DFT results

At the r²SCAN level, the (001) surface of Au3Cu2 (Immm) (15.0 Å film) shows an electronic density of states near the Fermi level (within about 0.2 eV) of 0.292 states/eV per atom.
At the r²SCAN level, a (100) slab of LaPd7As2 (lanthanum palladium arsenide) (I4/mmm) (6.2-Å-thick slab) shows a work function φ of 4.06 eV.
At the r²SCAN+rVV10 level, a substitutional Mg impurity at the In site in AuAg3In intermetallic (R3m) (substituted fraction x = 1/7) shows an electronic density of states near the Fermi level (within about 0.4 eV) of 0.295 states/eV per atom.
According to r²SCAN, CmCl3(10-10) surface (P6_3/m) (6.4-Å-thick slab) has a CBM depth below vacuum of 4.37 eV.
According to HSE06, a (101) slab of Sc3Pt2In intermetallic (P4/mmm) (12.6-Å-thick slab) has a work function φ of 3.76 eV.
According to r²SCAN+SOC, S5SeZn6(10-10) surface (P31m) (17.2-Å-thick slab) has a calculated minimum direct band gap of 2.722 eV.
At the vdW-DF3-opt1 level, a (110) slab of Cu5P2 (copper phosphide) (Ibam) (10.2-Å-thick slab) shows a work function φ of 5.06 eV.
According to HSE06, a (100) slab of Sr2In2O5 (strontium indium oxide) (C2/m) (19.2-Å-thick slab) has a CBM depth below vacuum of 1.98 eV.